Computed values

compound & symmetry & case & functional & remark & result \\
\hline
β-silicon nitride & - & - & PBEsol (partly with r²SCAN force constants) & - & maximum phonon frequency 33.4 THz; angle-averaged slow transverse acoustic (STA) wave speed 5.78 km/s; orientation-averaged fast shear wave velocity 6.66 km/s; longitudinal speed of sound v$_L$ averaged over all directions 11.1 km/s \\
gas-phase dissociation AlMeBr2 → AlBr2 + CH3 & - & - & PBE0-D3(BJ)//ωB97X-D3(BJ) & not checked against measurements & bond dissociation energy at 0 K 3.36 eV \\
3C-silicon carbide & - & point defect Vac$_\text{Si}$, ground-state structure at each charge state q & HSE06 & the same atoms are lower as another defect; not checked against measurements & relaxation volume for q = +1, E$_F$ at the VBM 3.4 Å^3; relaxation volume in charge state +1 with the Fermi level at the conduction band minimum 3.0 Å^3; biaxial strain coefficient of the defect formation energy ((001) plane, tensile positive), lowest value over all orientations, charge state +1, Fermi energy at the valence-band edge -77 meV/%; max. slope of formation energy vs. (001) biaxial tensile strain across orientational variants of the defect, q = +1, E$_F$ = VBM -61 meV/%; rate of change of the formation energy with uniaxial-stress tensile strain along [110], q = +1, Fermi energy at the valence band edge, lowest value over orientations -63 meV/%; formation energy change per unit tensile strain under [110] uniaxial stress, highest value over orientations, q = +1, E$_F$ at the valence band maximum -18 meV/% \\
one bismuth atom on an unsupported 1T-phase ZrS$_2$ monolayer with one sulfur vacancy on the upper side & - & - & r²SCAN+rVV10 & not checked against measurements; may not be converged & activation energy for passing through the sheet from above, starting from the landing site 3.93 eV; bottom-to-top penetration barrier (E$_b$) from the as-landed adsorbed state 3.93 eV \\
P-4m2 phase of Si$_3$Ge in which boron substitutes for 4.17% of the silicon atoms (1.5×10²¹ dopants per cm³) & - & ordered alloy, periodic array of neutral dopants, site beside 4 Si, at the undoped r2SCAN lattice, site symmetry -42m, no spin-orbit coupling & r2SCAN & not checked against measurements; another form is close in energy, and other methods may prefer it & Ω$_{cell}$ × rms hole–dopant matrix element M$_{kk}$′ for k and k′ 0.81 Å⁻¹ apart at 0.34 eV from the band edge 4 eV Å³ \\
the reaction CH3C(C)N* → CH3CC* + N* on Co(0001) & - & - & harmonic transition-state theory on RPBE//rev-vdW-DF2 & - & log10 k$_{fwd}$ (s⁻¹) at 200 °C 3.8; log10 k$_{fwd}$ (s⁻¹) at 300 °C 5.5; log10 k$_{fwd}$ (s⁻¹) at 400 °C 6.8; base-10 logarithm of the per-site reverse rate constant in s⁻¹ at 300 °C and unit coverages 3.6 \\
2Ga+1Al-backed N dangling-bond trap near Si$_3$N$_4$ on polar-face Al$_{0.25}$Ga$_{0.75}$N & - & 1.1 Å into the Al$_{0.25}$Ga$_{0.75}$N from its (000-1) nitrogen-face interface with Si$_3$N$_4$ (interface 2) & HSE06 & one site in one model & net spin moment of the cell at charge 0 1 Bohr magnetons; nearest-neighbour distance of the N atom (N–Al), q = 0 1.895 Å; partial charge of the nitrogen atom from intrinsic atomic orbitals, charge state 0 -0.64 e; max. Hirshfeld spin per atom (N, q = 0) 0.74 Bohr magnetons \\
bare wurtzite ZnO(10-10) & - & etch step *OH + *OH → *O + H2O(g) (H2O forming from OH and a neighbouring OH; once the site has reacted with 2 HCl), 1.34 nm² cell & RPBE//r²SCAN+rVV10 & not checked against measurements; the initial surface may have a lower form & energy change of reaction through to fully separated products 1.72 eV; reaction energy to the adsorbed products, before desorption 0.85 eV \\
tungsten vacancy defect in the amorphous phase of Ru$_{46}$W$_{28}$N$_{26}$ & - & mean value over the sites sampled & r2SCAN & not checked against measurements; a learned potential made the glass; only 2 sites gave a value; sites were chosen for an easy hop of the host's atom & ΔE$_f$ relative to bulk tungsten 2.12 eV \\
Ta$_2$Te$_3$ & C2/m & relaxed using the r2SCAN functional, b the shortest axis and a the longest & r²SCAN + Boltzmann transport with a constant mean free path & not checked against measurements; without dispersion, so weakly bound layers or chains may lie too far apart & transverse orbital magnetoresistance Δρ/ρ at Bλ = 100 T nm (averaged over three axes) 1.5 %; transverse orbital magnetoresistance Δρ/ρ at Bλ = 1000 T nm (averaged over three axes) 51 %; ordinary (orbital) longitudinal magnetoresistance averaged over three axes at a field–mean-free-path product of 100 T nm 0.69 %; ordinary (orbital) longitudinal magnetoresistance averaged over three axes at a field–mean-free-path product of 1000 T nm 19 % \\
polar orthorhombic (Pca21) ZrO2 with Sr on 3.12% of the cation sites and compensating vacancies on 1.56% of the O sites & - & clamped to the polar phase's (111) plane at -1% biaxial strain, in its own lowest orientation, one quasi-random Zr31SrO63 cell & r2SCAN & not checked against measurements & ΔE relative to the polar Pca2_1 film 0.0 meV per formula unit \\
the reaction CH3CH2C* → CH3CHC* + H* on Si-terminated tetragonal MoSi2(112) & - & - & optB88-vdW//rev-vdW-DF2 & the same calculation in rev-vdW-DF2 missed its lab check & energy barrier for the surface reaction from the adsorbed initial state 1.16 eV \\
pristine (100) face of TiN & - & ordered monolayer of the carboxylic acid C5H10O2 (R-COOH → RCOO* + ½ H2, R = butyl), 4.48 × 10¹⁴ molecules/cm², 2 per cell & rev-vdW-DF2 & - & N$_{gauche}$ in the tails 0 per cell; mean molecule–substrate bond count 2 per molecule; mean bond length between adsorbate O and surface Ti 2.07 Å \\
sinoite (disilicon dinitride oxide) & - & point defect Ti$_\text{i}$ & r2SCAN & the guest may have taken a host atom's site & nearest-neighbour Ti–O distance, charge state -2 1.81 Å \\
pair of neutral P and Ta atoms in vacuum & - & ΔE = E$_{pair}$ − ΣE_atom, lowest electronic state identified & scalar-relativistic CCSD(T) & not checked against measurements; lacks spin-orbit coupling, which matters here & interaction potential at an internuclear distance of 0.9 Å 192.7 eV; interaction potential at an internuclear distance of 1 Å 121.7 eV; interaction potential at an internuclear distance of 1.3 Å 31.20 eV; interaction potential at an internuclear distance of 1.4 Å 19.33 eV; interaction potential at an internuclear distance of 1.5 Å 10.75 eV; interaction potential at an internuclear distance of 1.6 Å 4.767 eV \\
dimerized Ge(100)-(2×1) with one terminal Ge-H bond per dimer atom & - & etch step (*Ge)GeF3 + HF(g) → *GeH + GeF4(g) (HF breaking the last Ge-Ge back bond; once the site has reacted with 2 HF), computational cell spanning 1.28 nm² in the surface plane & HSE06-D3(BJ)//r²SCAN+rVV10 & its k-points omit Γ, so the gap may be too wide & calculated gap between the highest occupied and lowest unoccupied levels of the thin slab before reaction, including surface states 1.85 eV; E$_{HOMO}$ − E$_{vac}$ of the slab before reaction -5.67 eV; lowest unoccupied level of the slab relative to the vacuum level before reaction -3.82 eV; calculated band gap of the thin slab at the transition state, including surface states 1.75 eV \\
electron-attachment-induced CO loss from gas-phase Ru(C$_4$H$_6$)(CO) giving Ru(C$_4$H$_6$)⁻ & - & ligand: butadiene & B2GP-PLYP-D3(BJ)//ωB97X-D3(BJ) & not checked against measurements & thermodynamic energy threshold E$_{thr}$ at 0 K 2.11 eV \\
amorphous SiO2 with 4.1 OH per nm², carrying the product of Ru(chd)(CO)3 → Ru(chd)(CO)2* + CO & - & reaction Ru(chd)(CO)2* + H2 → Ru(chd)(CO)2(H2) (which leaves the surface), cell footprint 1.45 nm² & rev-vdW-DF2//r²SCAN+rVV10 & not checked against measurements; a higher saddle may lie on the way; one patch of a glass that a learned potential made; the precursor's own reaction is doubtful; the slab has a lower form & reaction barrier from the adsorbed state 0.20 eV; ΔE‡ relative to the separated reactants 0.21 eV; largest barrier from any local minimum along the path 0.27 eV \\
diamond cubic silicon & Fd-3m & (Ga$_\text{Si}$–Vac$_\text{Si}$) defect complex, charge 0, spin 1/2, about Cs symmetry, nucleus: Si with 4 Si at 2.35 to 2.36 Å, 3.83 Å from the atom with the most spin, mean of 2 alike & PBEsol on HSE06 geometries & the isotropic part lacks core polarization & isotropic part of the ²⁹Si hyperfine tensor -23.4 MHz; A$_{dip}$(²⁹Si) (A∥ = A$_{iso}$ + 2A_dip) -4.12 MHz \\
cleavage of chlorine from surface-bound SiClF, with SiF and Cl both staying adsorbed, on Mo$_3$Si(110) terminated by silicon & - & - & harmonic transition-state theory on r²SCAN+rVV10//rev-vdW-DF2 & the same calculation in rev-vdW-DF2 missed its lab check on barriers & log10 k$_{fwd}$ (s⁻¹) at 200 °C 7.9; log10 k$_{fwd}$ (s⁻¹) at 300 °C 8.7; log10 k$_{fwd}$ (s⁻¹) at 400 °C 9.3; base-10 logarithm of the per-site reverse rate constant in s⁻¹ at 300 °C and unit coverages 9.2 \\
amorphous In-Ga-Zn-O (In:Ga:Zn = 5:1:3) & - & In atom (bonded to 5 O; to 6 O without the defect; 2.34 Å from the defect) at an O vacancy (charge 0; the missing O was bonded to 4 In; nearest metals In at 1.8 Å, In at 2.2 Å, In at 2.3 Å, In at 2.5 Å and In at 3.7 Å) & LAK on r²SCAN geometries & such values missed their lab check, which had only other elements; a learned potential made the glass & ¹¹⁵In nuclear quadrupole coupling constant (C_Q) 283 MHz \\
anatase-type TiO$_2$ containing 1 interstitial H and 1 Ti-site Er for every 8 formula units & - & most stable ordering identified (Cm), optimized at zero stress & r²SCAN+rVV10 & not checked against measurements & effective number of nearest neighbors around Er 5.8; max. Er displacement from ideal site 0.05 Å; max. O displacement from ideal site 0.75 Å; ⟨H–X⟩ bond length 0.972 Å; shortest bond distance involving hydrogen 0.972 Å; effective number of nearest neighbors around H 1 \\
amorphous In-Ga-Zn oxide (In:Ga:Zn = 10:1:1) & - & O atom (bonded to 4 In; 2.97 Å from the defect) at interstitial H (charge +1; as a hydroxyl; nearest metals In at 2.7 Å, In at 2.7 Å, In at 2.8 Å, In at 2.8 Å and In at 2.9 Å) & r2SCAN & such values missed their lab check; a learned potential made the glass & electric quadrupole coupling constant C_Q of the O-17 nucleus 1.38 MHz; quadrupole asymmetry parameter η 0.78 \\
a-HfO$_2$ with a surface OH coverage of 6.7 per nm² & - & reaction O-H* + Ru(tmm)(CO)3 → O-Ru(CO)3(tmm·H)* (Ru(tmm)(CO)3 = tricarbonyl(trimethylenemethane)ruthenium) at a full inhibitor layer of butylphosphonic acid (bound by BuPO3H2 + OH* → PC4H10O3* + H2O; 3.3 per nm²), 1.19 nm² supercell, gas pressure 10 Pa & transition-state theory on r²SCAN+rVV10 & not checked against measurements; a higher saddle may lie on the way; from a constrained structure, not a true saddle; one patch of a glass that a learned potential made; with estimated vibrations & log10 A (s⁻¹), reaction from the adsorbed state, 250 °C 11.9; log10 of the rate constant from the adsorbed state in s⁻¹ at 250 °C -13.0 \\